Calculated properties

Rh_1 on Ir(111) by r²SCAN+rVV10 (remark: this method missed its lab check on metal adatoms) -> adsorption energy from the free atom (negative if bound) -4.492 eV
a-Al2O3 (7.2 OH/nm²), reaction O-H* + MoO2Cl2 → O-MoO2Cl* + HCl at a full inhibitor layer of hexamethyldisilazane (bound by SiMe3(NHSiMe3) + H* → SiC3H9* + SiC3H11N; 2.7 per nm²), less one molecule per cell,, 10 Pa gas pressure, 1.11 nm² cell by transition-state theory on ωB97M-V//r²SCAN+rVV10 (remark: not checked against measurements; one patch of a glass that a learned potential made; the slab has a lower form; with estimated vibrations) -> Arrhenius activation energy of the reaction from the adsorbed state (400 °C) 1.31 eV, log10 of the rate constant of the reaction from the adsorbed state in s⁻¹ (400 °C) 3.4, log10 of the reverse rate constant in s⁻¹ (400 °C) 7.5, Arrhenius activation energy of desorption of the gaseous product (400 °C) 0.34 eV, log10 of the rate constant of desorption of the gaseous product in s⁻¹ (400 °C) 13.0, log10 of the reaction probability per collision (400 °C) -5.0
polar o-Hf0.5Zr0.5O2 with 12.5% of the cations replaced by Ga and 3.12% of the O sites left vacant as compensation, fully relaxed, one Hf14Zr14Ga4O62 SQS, lowest unconstrained polarization switching pathway found for 32 f.u. by r²SCAN+rVV10 (remark: not checked against measurements) -> switching barrier 64.1 meV per formula unit
H-terminated Si(110) (apart from the reaction site), band of the Si-H stretch of SiH bonded to three Si (2 modes per cell) at the reacting site after the step Cl* + H* → HCl(g) (at two bonded surface atoms (Ge-Cl and Ge-H)), A_cell = 1.3 nm² by DFT (PBEsol) (remark: not checked against measurements; the product may have lower forms; rough, from few k-points) -> infrared intensity (per cell, summed over both in-plane directions) 150 km/mol
NCCN/Ru(10-15) by rev-vdW-DF2 -> net Bader charge on the adsorbate -1.62 e, work function change on adsorption (one adsorbate per 1.35 nm²) 0.11 eV, highest harmonic wavenumber of the adsorbate 1153 cm-1
hydroxylated monoclinic HfO2(-111), with 2.3 terminal OH and 2.3 bridging OH per nm², reaction O-H* + Hf(OtBu)4 → O-Hf(OtBu)3* + tBuOH (first ligand exchange), 1.31 nm² cell by r²SCAN+rVV10 -> length of the new Hf-O bond in the product 2.08 Å
beta-Si3N4 in P63/m, Al on Si's site next to interstitial H, charge -1, spin 1/2, about Cs symmetry, nucleus: N with 3 Si at 1.73 to 1.75 Å, 2.46 Å from the atom with the most spin by r²SCAN on HSE06 geometries (remark: this charge is never the stable one; in a test radical the isotropic part was over 25% off the all-electron value) -> isotropic ¹⁴N hyperfine coupling a 5.72 MHz, axial ¹⁴N hyperfine coupling b (A∥ = a + 2b) 2.83 MHz
cyclo[C(C)CHCHCHCH]* + * → cyclo[C(C)CCHCHCH]* + H* over Rh(111) by RPBE//rev-vdW-DF2 -> activation barrier from the adsorbed reactant 1.01 eV
a-Ga-Zn-O (cation ratio Ga:Zn = 1:5), Ga atom (bonded to 4 O; 3.91 Å from the defect) at an O vacancy (charge 0; the missing O was bonded to 2 Ga and 1 Zn; nearest metals Ga at 1.4 Å, Ga at 1.6 Å, Zn at 1.7 Å, Zn at 3.3 Å and Zn at 3.4 Å) by HSE06 on r²SCAN geometries (remark: such values missed their lab check; a learned potential made the glass) -> quadrupole coupling C_Q of ⁷¹Ga -20.9 MHz
gaseous tetraethoxozirconium (Zr(OEt)4), C atom (bonded to 3 H and C; one of 4 alike), free molecule by r²SCAN ΔSCF on r²SCAN+rVV10 geometries (remark: its lab check passed, but lacked some of these elements) -> core-level C 1s binding energy (from the vacuum level, calibrated to one measured line) 290.32 eV, core-level C 1s binding-energy shift (relative to C bonded to 4 H in gaseous CH4) -0.52 eV, initial-state part of the C 1s shift (relative to C bonded to 4 H in gaseous CH4) 0.18 eV, final-state (screening) part of the C 1s shift (relative to C bonded to 4 H in gaseous CH4) -0.70 eV
gaseous WO(NH2)2, name: diamidooxotungsten by ωB97M-V//ωB97X-D3(BJ) -> ground-state spin multiplicity 1
H interstitial in amorphous InGaZnO4, number of atoms: 168, sample index: 2 by DD-PBE0 (remark: a learned potential made the glass; the activation energy is too high, to judge by measurements) -> long-range migration barrier from the deepest site (charge +1) 1.18 eV
gaseous IrO2(OH)2⁻, singlet, anion of: dihydroxodioxoiridium by PBE0-D3(BJ)//ωB97X-D3(BJ) -> electronic energy of the triplet relative to the singlet 0.14 eV
gas-phase ion-pair formation e⁻ + GeHMeCl2 → GeHCl2⁻ + CH3⁺ + e⁻ by r²SCAN-D4//ωB97X-D3(BJ) (remark: not checked against measurements) -> thermochemical threshold energy at 0 K 10.34 eV
AlN(10-10) with coadsorbed NH2 and H, one on each first-layer Al and N atom, respectively, Hf atom (bonded to 4 Cl, and to 2 N of the surface) of intact adsorbed HfCl4, coverage 1.08 × 10¹⁴ cm⁻² by PBEsol ΔSCF on r²SCAN+rVV10 geometries (remark: its lab check passed, but had no case like this; its calibration, in a metal, may not carry over; less sure for a transition metal in a compound) -> core-level Hf 4f7/2 binding energy (from the vacuum level of the adsorbate-free surface, calibrated to one measured line) 20.59 eV
As2Se3 in C2/m, yttrium substitutional on arsenic (Y_As), 4i Wyckoff site, 6 Se neighbours, mean distance 2.68 Å by DD-RSH-CAM (remark: this charge state isn't settled) -> distance from the Y atom to its nearest neighbour, Se (charge 0) 2.80 Å, displacement of the Y atom from the lattice site (charge 0) 0.18 Å, distance from the Y atom to its nearest neighbour, Se (charge -2) 2.78 Å, displacement of the Y atom from the lattice site (charge -2) 0.24 Å
LaAl2 in Fd-3m, aluminum self-interstitial (Al_i) by r²SCAN + transition-state theory with r²SCAN vibrations (remark: this method missed its lab check on diffusion in compounds; the barrier is too low for transition-state theory) -> log10 of the defect's own diffusion coefficient in cm²/s at 300 °C -4.0
rutile TiO2 with 1 Ti replaced by Ge in a supercell of 8 formula units, (110) film coherently strained to SnO2, space group P1, ideal rutile axes with a ≤ b by DFT (PBEsol) (remark: not checked against measurements; for one orientation of the dopants; the cell is polar, so this may be a frozen ferroelectric's response; undoped rutile TiO2 comes out much too soft; includes local shifts around the defects) -> ionic polarization from formal charges 21.7 μC/cm²
the aqueous cleavage of the Si-C bond of Si(OH)3-CH2CH2SiH3 (a cluster model of SiC or SiCO) by acid hydrolysis with H3O⁺, 3 further explicit waters, etchant at 1 mol/L, dissociative path by ωB97M-V/SMD//B3LYP-D4 (remark: this method missed its lab check; probably too high, as the hydronium must stay beside the bond) -> Gibbs energy barrier at 25 °C (largest rise from the reactants or any minimum reached first) 188.9 kJ/mol, log10 of the Eyring rate per bond in s⁻¹ (25 °C, 1 mol/L of etchant) -20.3, log10 of the second-order Eyring rate constant per bond in L mol⁻¹ s⁻¹ (25 °C, dilute limit) -20.3
amorphous InGaZnO_x (In/Ga/Zn molar ratio 2/1/1), O atom (bonded to 2 In and 1 Zn; 3.82 Å from the defect) at an O vacancy holding one H (charge +1; as H on metal; the missing O was bonded to 2 In, 1 Ga and 1 Zn; nearest metals In at 2.1 Å, Zn at 2.2 Å, In at 2.2 Å, Ga at 2.5 Å and Zn at 3.0 Å) by r2SCAN meta-GGA (remark: not checked against measurements; a learned potential made the glass; without the cell's charged background, about 0.2 eV higher per unit of positive charge; with the core hole its sign may differ) -> initial-state O 1s binding-energy shift (relative to its element's mean in the defect-free film) -0.17 eV, initial-state O 1s binding-energy shift (relative to the same atom without the defect) 0.23 eV
solid Zn4(C2H7N2)4(Et)4 (C2H7N2 has SMILES CN(C)[NH-]), molecular solid crystallizing in P21/c, primitive cell containing 4 formula units by rev-vdW-DF2 -> mean Zn-C bond length 2.004 Å, mean Zn-N bond length 2.120 Å, shortest intermolecular H-H contact 2.12 Å, shortest intermolecular C-H contact 2.80 Å, shortest intermolecular C-C contact 3.62 Å
O2 on Se's site in free-standing monolayer InSe by HSE06 hybrid DFT (remark: not checked against measurements) -> formation energy when neutral (from O2 gas and solid Se) -2.32 eV
reaction Ni(CH2CHCH2)(Cp)* + O* → Ni(cyclo[CCHCHCHCH])(CH2CHCH2)* + OH* on Ni(111) by RPBE//rev-vdW-DF2 (remark: a lower minimum lies just before the saddle) -> activation barrier from the separately adsorbed reactants 0.96 eV
low quartz (SiO2), interstitial iridium atom (Ir_i), charge +1, spin 1, about C2 symmetry, nucleus: O with 2 Si at 1.61 to 1.62 Å, 3.59 Å from the atom with the most spin, mean of 2 alike by HSE06 hybrid DFT -> principal ¹⁷O hyperfine value (smallest in size) -0.41 MHz, principal ¹⁷O hyperfine value (middle in size) -0.42 MHz, principal ¹⁷O hyperfine value (largest in size) -1.34 MHz, core-polarization part of the isotropic ¹⁷O hyperfine coupling 0.06 MHz
amorphous In-Zn oxide (In:Zn = 1:5), O atom (bonded to 1 In and 3 Zn; 2.95 Å from the defect) at an O vacancy holding two H (charge +2; as one H on metal and a hydroxyl; the missing O was bonded to 1 In and 3 Zn; nearest metals Zn at 1.9 Å, Zn at 2.2 Å, In at 2.3 Å, Zn at 2.8 Å and Zn at 3.1 Å) by LAK on r²SCAN geometries (remark: such values missed their lab check; a learned potential made the glass) -> quadrupole coupling C_Q of ¹⁷O -3.51 MHz
clean GaAs(111)B-2×2, reaction PH3(g) → PH2* + H* (dissociative adsorption) at two atoms of one trimer (bare As and bare As), 1.66 nm² cell by RPBE//r²SCAN+rVV10 (remark: not checked against measurements) -> adsorption energy before reaction (negative if bound) 0.19 eV, reaction energy (from the separated reactants to the product) 0.53 eV
reaction Ti(N(CH3)2)2Cp(NH)* → Ti(N(CH3)2)2(Cp)* + NH* on N/Ti-terminated TiN(100) by harmonic transition-state theory on RPBE//rev-vdW-DF2 (remark: only an estimate, as no saddle converged) -> log10 of the forward rate constant in s⁻¹ (200 °C) -6.1, log10 of the forward rate constant in s⁻¹ (300 °C) -2.9, log10 of the forward rate constant in s⁻¹ (400 °C) -0.6, log10 of the backward rate constant in s⁻¹ (300 °C, per site at unit coverages) 2.0
amorphous Al2O3 on amorphous InGaZnO4, Zn atom (bonded to 4 O at 1.91 to 2.21 Å; 3.9 Å from the defect's centre; 1.8 Å into the amorphous InGaZnO4 from the interface) at an O vacancy with added 2 H (charge +4; 1.8 Å into the amorphous InGaZnO4 from the interface) in a stack by r²SCAN ΔSCF on HSE06 geometries (remark: atoms' shifts narrowly missed their lab check; one small model of the interface; includes a wider rearrangement of the stack; atoms move off their sites; the passivant doesn't stay bonded at the defect; the defect has rebonded away from its first site) -> core-level Zn 2p binding-energy shift (relative to the mean line inside the amorphous InGaZnO4 without the defect) 1.14 eV
aqueous conversion of [VO(C6H5O2)(OH)(H2O)2]⁺ (distorted octahedral, singlet, ligand bound by 1 phenolic O and 1 phenolic OH, protonated at coordinated phenolic O) to [VO2(C6H6O2)(H2O)3]⁺ (octahedral, singlet, ligand bound by 1 phenolic OH, protonated at coordinated phenolic O and phenolic O), balanced by liquid water; ligand, in any protonation state: catecholate by LC-ωPBE-D3(BJ)/SMD//B3LYP-D4 with no outer waters (remark: not checked against measurements) -> standard Gibbs energy change at 25 °C 31.7 kJ/mol
gas-phase dissociation SiCl2(OEt) → SiCl2 + OEt by r²SCAN-D4//ωB97X-D3(BJ) (remark: not checked against measurements; a structure keeps a stray imaginary mode) -> bond dissociation energy at 0 K 3.11 eV
anatase-type TiO2 containing 2 oxygen vacancies and 2 Ti-site Pb for every 8 formula units, energetically most favorable arrangement found, stress-free cell (P-1), referred to ideal anatase axes with a ≤ b, mechanically clamped single-domain response at 0 K by DFT-LDA (remark: the same calculation in r2SCAN+rVV10 missed its lab check; the anatase cell is probably only metastable) -> lowest principal static permittivity 15.4, middle principal static permittivity 16.7, highest principal static permittivity 22.5
single Hf atom on freestanding 1H-NbS2 monolayer with one S vacancy in the top S layer by rev-vdW-DF2 (remark: the same calculation in r2SCAN+rVV10 missed its lab check) -> energy relative to the free atom (at the transition state for passing through) -5.12 eV, energy relative to bulk Hf (at the transition state for passing through) 1.36 eV, energy relative to an adatom on the pristine sheet (at the transition state for passing through) 2.60 eV